Ba₃Si₄H₂ [R-3m] / r2SCAN+rVV10 / theoretical density: 4.15 g cm⁻³ / cohesive energy (E_coh): 3.88 eV/atom / DOS at E_F: 0.162 per eV per atom
In₅Ir₂Zr₄ [P2/m] / r2SCAN meta-GGA / theoretical density: 9.37 g cm⁻³ / signed distance to the hull of all other phases (positive above): 31 meV per atom / cohesive energy (E_coh): 5.07 eV/atom / DOS at E_F: 0.36 per eV per atom
CsCl-type BiTh / r2SCAN meta-GGA / theoretical density: 11.85 g cm⁻³ / signed distance to the hull of all other phases (positive above): 87 meV per atom / cohesive energy (E_coh): 4.77 eV/atom / DOS at E_F: 0.52 per eV per atom
Hg₃Te₂ [P-3m1] / r2SCAN meta-GGA / theoretical density: 8.51 g cm⁻³ / signed distance to the hull of all other phases (positive above): 84 meV per atom / cohesive energy (E_coh): 1.26 eV/atom / DOS at E_F: 0.33 per eV per atom
Li₂SiO₃ [Aem2] / DFT (PBEsol) / theoretical density: 2.47 g cm⁻³ [experiment: Li2SiO3 (Cmc21): density = 2.52 g/cm³ (298 K)]
IrCu4Zn [Cmmm] / DFT (PBE) / theoretical density: 11.13 g cm⁻³ / signed distance to the hull of all other phases (positive above): 38 meV per atom / cohesive energy (E_coh): 3.78 eV/atom / DOS at E_F: 0.41 per eV per atom
Eu₂O₂I [I4/mmm] / r2SCAN meta-GGA / theoretical density: 6.76 g cm⁻³ / cohesive energy (E_coh): 5.15 eV/atom / DOS at E_F: 1.42 per eV per atom
Li2PbF6 [P-31m] / r2SCAN+rVV10 / theoretical density: 5.60 g cm⁻³ / signed distance to the hull of all other phases (positive above): -80 meV per atom / cohesive energy (E_coh): 3.94 eV/atom
tetragonal BaCN₂ / r2SCAN+rVV10 / theoretical density: 4.59 g cm⁻³ / signed distance to the hull of all other phases (positive above): -435 meV per atom / cohesive energy (E_coh): 5.87 eV/atom [experiment: BaCN2 (orthorhombic, Pn21a or Pnma): density = 3.11 g/cm³ (single crystal, X-ray density, X-ray diffraction)]
Ni2SbTe [P-6m2] / r2SCAN meta-GGA / theoretical density: 8.60 g cm⁻³ / signed distance to the hull of all other phases (positive above): 42 meV per atom / cohesive energy (E_coh): 3.73 eV/atom / DOS at E_F: 0.59 per eV per atom
Ni2Si [Pnma] / r2SCAN meta-GGA / theoretical density: 7.56 g cm⁻³ / signed distance to the hull of all other phases (positive above): -46 meV per atom / cohesive energy (E_coh): 5.19 eV/atom / DOS at E_F: 0.47 per eV per atom [experiment: density = 7.4 g/cm³ (300 K)]
CaCdN [P4/nmm] / r2SCAN+rVV10 / theoretical density: 5.33 g cm⁻³ / cohesive energy (E_coh): 3.35 eV/atom / DOS at E_F: 0.403 per eV per atom
Sn₃Cu₃Hf₃Sb [R3c] / r2SCAN meta-GGA / theoretical density: 10.42 g cm⁻³ / signed distance to the hull of all other phases (positive above): 82 meV per atom / cohesive energy (E_coh): 4.53 eV/atom / DOS at E_F: 0.04 per eV per atom
PuNiSi3 [I4mm] / r2SCAN meta-GGA / theoretical density: 8.20 g cm⁻³ / signed distance to the hull of all other phases (positive above): 0 meV per atom / cohesive energy (E_coh): 4.99 eV/atom
SrMg2Pd [Cmcm] / r2SCAN+rVV10 / theoretical density: 4.02 g cm⁻³ / signed distance to the hull of all other phases (positive above): -13 meV per atom / cohesive energy (E_coh): 2.93 eV/atom / DOS at E_F: 0.60 per eV per atom
ThNF [Pnma] / r2SCAN meta-GGA / theoretical density: 9.79 g cm⁻³ / signed distance to the hull of all other phases (positive above): 120 meV per atom / cohesive energy (E_coh): 6.89 eV/atom
AlAu₆V₂C [Pm], no spin / r2SCAN meta-GGA / theoretical density: 14.37 g cm⁻³ / cohesive energy (E_coh): 4.37 eV/atom / DOS at E_F: 0.414 per eV per atom
Ag2ZrI6 [R-3] / r2SCAN+rVV10 / theoretical density: 5.64 g cm⁻³ / cohesive energy (E_coh): 3.04 eV/atom
Ru₃LaB₂ [P6/mmm] / DFT (PBEsol) / theoretical density: 9.65 g cm⁻³ / DOS at E_F: 0.62 per eV per atom
Rh3TiTe6 [C2/m] / r2SCAN+rVV10 / theoretical density: 7.88 g cm⁻³ / signed distance to the hull of all other phases (positive above): 29 meV per atom / cohesive energy (E_coh): 4.29 eV/atom / DOS at E_F: 0.35 per eV per atom
Zn2GeS4 [I-4] / r2SCAN+rVV10 / theoretical density: 3.88 g cm⁻³ / signed distance to the hull of all other phases (positive above): 10 meV per atom / cohesive energy (E_coh): 3.54 eV/atom
Al₂Rb₂As₂O₇ [P-3m1] / r2SCAN meta-GGA / theoretical density: 3.61 g cm⁻³ / cohesive energy (E_coh): 4.96 eV/atom
Al₃AuOs₂ [P4/mmm] / r2SCAN meta-GGA / theoretical density: 12.84 g cm⁻³ / signed distance to the hull of all other phases (positive above): 0 meV per atom / cohesive energy (E_coh): 5.56 eV/atom / DOS at E_F: 0.25 per eV per atom
Na3LuBr6 [P21/c] / r2SCAN+rVV10 / theoretical density: 4.28 g cm⁻³ / signed distance to the hull of all other phases (positive above): 8 meV per atom / cohesive energy (E_coh): 3.58 eV/atom
Rb2LiPS4 [P42/nnm] / r2SCAN+rVV10 / theoretical density: 2.88 g cm⁻³ / signed distance to the hull of all other phases (positive above): 103 meV per atom / cohesive energy (E_coh): 3.46 eV/atom
AlCa₆SbO₂ [P4/mmm] / r2SCAN meta-GGA / theoretical density: 3.15 g cm⁻³ / signed distance to the hull of all other phases (positive above): -13 meV per atom / cohesive energy (E_coh): 4.13 eV/atom / DOS at E_F: 0.03 per eV per atom
In₂Pd₃K [P6/mmm] / r2SCAN meta-GGA / theoretical density: 7.63 g cm⁻³ / signed distance to the hull of all other phases (positive above): 30 meV per atom / cohesive energy (E_coh): 3.45 eV/atom / DOS at E_F: 0.44 per eV per atom
Sr₈NaN₄I₅ [P-3m1] / r2SCAN meta-GGA / theoretical density: 4.74 g cm⁻³ / signed distance to the hull of all other phases (positive above): 13 meV per atom / cohesive energy (E_coh): 3.58 eV/atom
Sc₂KF₇ [Cmmm] / r2SCAN meta-GGA / theoretical density: 3.11 g cm⁻³ / cohesive energy (E_coh): 5.57 eV/atom
RhZrGe [Pnma] / r2SCAN meta-GGA / theoretical density: 8.84 g cm⁻³ / signed distance to the hull of all other phases (positive above): -94 meV per atom / cohesive energy (E_coh): 6.01 eV/atom / DOS at E_F: 0.62 per eV per atom
In₂Sr₃O₅Br₂ [I4/mmm] / r2SCAN+rVV10 / theoretical density: 5.58 g cm⁻³ / signed distance to the hull of all other phases (positive above): 49 meV per atom / cohesive energy (E_coh): 4.79 eV/atom
Pb₃Pd₂Cs [P-6m2] / r2SCAN+rVV10 / theoretical density: 9.44 g cm⁻³ / signed distance to the hull of all other phases (positive above): 114 meV per atom / cohesive energy (E_coh): 3.38 eV/atom / DOS at E_F: 0.33 per eV per atom